| Compound | System | Functional | Remark | Result |
|---|---|---|---|---|
| a free-standing (-111) film of 5 cation layers cut from monoclinic (P21/c) HfO2 | with 2 × (O replaced by 2 F) on each face per 44 Å² cell | r2SCAN+rVV10 | not checked against measurements; the k-mesh can miss a band edge | ionization energy averaged over both surfaces 8.36 eV; χ (mean of both faces) 3.67 eV; calculated bandgap energy (counting any surface states) 4.69 eV |
| unsupported 4-cation-layer (111) slab cleaved from ferroelectric o-Hf₀.₅Zr₀.₅O₂ (Pca21) | spontaneous polarization along c, Hf and Zr on alternating atomic planes, 1 F⁻ per 45 Å² added at the positive surface with an equal number of O exchanged for F at the negative one | HSE06 on r2SCAN+rVV10 geometries | this method missed its lab check; the k-mesh can miss a band edge | depth of the bulk valence band maximum below the vacuum level of the positive polar face 8.39 eV; bulk-based ionization potential (IP) of the negative polar face 7.94 eV |